DFT results

crystal  case  functional  remark  Gibbs free energy rise ΔG (25 °C, between the two barrier-defining points of ωB97M-V) [kJ/mol]
breaking of the Si-Ge bond in a cluster model of SiGe, SiH(GeH<sub>3</sub>)F-GeH<sub>3</sub>, on reaction with HF in the aqueous phase  explicit solvation by 3 further H2O, 1 mol dm⁻³ etchant, by an associative mechanism  B3LYP-D4/C-PCM  this method missed its lab check; ωB97M-V's barriers for Ge and SiGe are far above those from measured etch rates  93.4